Computed values

UGeMoO₆ (P4₂nm, #102) by HSE06 => theoretical smallest direct band-gap energy E_g,dir 2.24 eV
Cs2MnNp2Se6 (C2/m) by HSE06 => theoretical smallest direct band-gap energy E_g,dir 1.88 eV
EuSnAs₂O₈ (C2/m, #12) by HSE06 => theoretical smallest direct band-gap energy E_g,dir 0.58 eV
Nb₂MnO₆ (C2/m, #12) by HSE06 => theoretical smallest direct band-gap energy E_g,dir 3.84 eV
BiLiNa₂I₆ (R3, #146) by r2SCAN+rVV10 => theoretical smallest direct band-gap energy E_g,dir 3.34 eV, theoretical E_gap with SO coupling 2.09 eV
Fr2MgSe2 (Ibam) by HSE06 => theoretical smallest direct band-gap energy E_g,dir 3.12 eV, theoretical E_gap with SO coupling 2.77 eV, theoretical smallest same-k valence-to-conduction gap with SOC 3.05 eV
KSbIF3 (P-1) by r2SCAN => theoretical smallest direct band-gap energy E_g,dir 3.68 eV, theoretical E_gap with SO coupling 3.40 eV
Rb2NaRh3F12 (R-3m) by HSE06 => theoretical smallest direct band-gap energy E_g,dir 3.39 eV, theoretical E_gap with SO coupling 3.23 eV, theoretical smallest same-k valence-to-conduction gap with SOC 3.23 eV
NbFeCa₂O₆ (P2₁/c, #14) by HSE06 => theoretical smallest direct band-gap energy E_g,dir 3.59 eV
SbClF₃ (Pm, #6) by HSE06 => theoretical smallest direct band-gap energy E_g,dir 4.28 eV, theoretical E_gap with SO coupling 4.01 eV, theoretical smallest same-k valence-to-conduction gap with SOC 4.25 eV
C₁₀H₈N₂O₄ (C2/c, #15) by HSE06 => theoretical smallest direct band-gap energy E_g,dir 3.70 eV, theoretical E_gap with SO coupling 3.66 eV
OsLiCsCl₆ (P312, #149) by HSE06 => theoretical smallest direct band-gap energy E_g,dir 1.60 eV
WCu₂Te₄ (P4̄2m, #111) by HSE06 => theoretical smallest direct band-gap energy E_g,dir 1.24 eV, theoretical E_gap with SO coupling 0.75 eV, theoretical smallest same-k valence-to-conduction gap with SOC 1.27 eV
K4NaCl5 (R-3m) by HSE06 => theoretical smallest direct band-gap energy E_g,dir 6.51 eV, theoretical E_gap with SO coupling 6.48 eV
C₇H₅FN₂S (P2₁/c, #14) by r2SCAN+rVV10 => theoretical smallest direct band-gap energy E_g,dir 3.54 eV
Na3BiPu2Se6 (C2/m) by HSE06 => theoretical smallest direct band-gap energy E_g,dir 2.67 eV
CoPbK₂Cl₆ (P1̄, #2) by r2SCAN+U+rVV10 => theoretical smallest direct band-gap energy E_g,dir 2.90 eV, theoretical E_gap with SO coupling 2.78 eV
V₂CoAg₂S₆ (C2/m, #12) by HSE06 => theoretical smallest direct band-gap energy E_g,dir 1.34 eV
V₂Li₂O₅F₂ (Cc, #9) by HSE06 => theoretical smallest direct band-gap energy E_g,dir 3.53 eV, theoretical E_gap with SO coupling 3.52 eV
Cs2NpI2Br4 (I4/mmm) by HSE06 => theoretical smallest direct band-gap energy E_g,dir 2.67 eV
C₆H₈Li₂O₁₀S₂ (P1̄, #2) by HSE06 => theoretical smallest direct band-gap energy E_g,dir 5.10 eV, theoretical E_gap with SO coupling 5.10 eV
Ce₃ONS₂ (C2/m, #12) by HSE06 => theoretical smallest direct band-gap energy E_g,dir 1.68 eV
AsPS₄ (P1̄, #2) by HSE06 => theoretical smallest direct band-gap energy E_g,dir 3.11 eV, theoretical E_gap with SO coupling 3.10 eV
SnHgK₂Te₂Se₂ (Fmm2, #42) by HSE06 => theoretical smallest direct band-gap energy E_g,dir 1.69 eV, theoretical E_gap with SO coupling 1.60 eV, theoretical smallest same-k valence-to-conduction gap with SOC 1.69 eV
Ca₅As₄P₄ (C2/m, #12) by HSE06 => theoretical smallest direct band-gap energy E_g,dir 1.72 eV, theoretical E_gap with SO coupling 1.68 eV
C8H6BrNS (P212121) by HSE06 => theoretical smallest direct band-gap energy E_g,dir 2.99 eV, theoretical E_gap with SO coupling 2.98 eV
C₅H₁₂N₂O₃ (P2/c, #13) by HSE06 => theoretical smallest direct band-gap energy E_g,dir 7.26 eV, theoretical E_gap with SO coupling 6.96 eV
GdS₂H₂Br (P2₁/m, #11) by r2SCAN+rVV10 => theoretical smallest direct band-gap energy E_g,dir 2.39 eV
Sc4TiO4Se4 (C2/m) by HSE06 => theoretical smallest direct band-gap energy E_g,dir 0.79 eV, theoretical E_gap with SO coupling 0.63 eV, theoretical smallest same-k valence-to-conduction gap with SOC 0.73 eV
NpNd₂Rb₂S₆ (C2/m, #12) by HSE06 (remark: 4f levels left out) => theoretical smallest direct band-gap energy E_g,dir 2.96 eV
GaTlBr₄ (P2₁/c, #14) by HSE06 => theoretical smallest direct band-gap energy E_g,dir 4.69 eV, theoretical E_gap with SO coupling 4.45 eV, theoretical smallest same-k valence-to-conduction gap with SOC 4.55 eV
TcNaRb₂F₆ (I4/mmm, #139) by r2SCAN => theoretical smallest direct band-gap energy E_g,dir 0.89 eV